{"compound": "Al1 Nb1 Ni2", "space_group": "P6₃/mmc, No. 194", "method": "PBEsol", "remark": "without LO-TO splitting", "highest Γ-point phonon frequency [1/cm]": 389}
{"compound": "La2Ag4ZnIn3", "space_group": "Amm2", "system": "+4.5% shear strain between [100] and [010]", "method": "PBEsol", "remark": "without LO-TO splitting", "highest Γ-point phonon frequency [1/cm]": 229}
{"compound": "Y2LuCrO", "space_group": "P4/mmm", "system": "at 15 GPa", "method": "PBEsol", "remark": "without LO-TO splitting", "highest Γ-point phonon frequency [1/cm]": 539}
{"compound": "Si1 Te8 V4", "space_group": "F4̄3m, No. 216", "method": "PBEsol", "remark": "without LO-TO splitting", "highest Γ-point phonon frequency [1/cm]": 324}
{"compound": "S1 Se1 Si1", "space_group": "Ima2, No. 46", "method": "PET-OMAD-S+D3(BJ) (machine-learned potential)", "remark": "doubtful: it relaxed to a cell whose proportions differ from the given one's by over 8%; without LO-TO splitting", "highest Γ-point phonon frequency [1/cm]": 574}
{"compound": "Al2 In1 P3", "space_group": "P6₃22, No. 182", "system": "-3.6% (101̄0) biaxial strain", "method": "PET-OMAD-S (machine-learned potential)", "remark": "without LO-TO splitting", "highest Γ-point phonon frequency [1/cm]": 390}
{"compound": "cubic MnZrF₆", "space_group": "Fm3̄m, No. 225", "system": "+1% (001) biaxial strain, out-of-plane dimension fixed", "method": "HSE06", "remark": "without LO-TO splitting", "highest Γ-point phonon frequency [1/cm]": 628}
{"compound": "PbZn3Te4", "space_group": "P-43m", "method": "PBEsol", "remark": "without LO-TO splitting", "highest Γ-point phonon frequency [1/cm]": 163}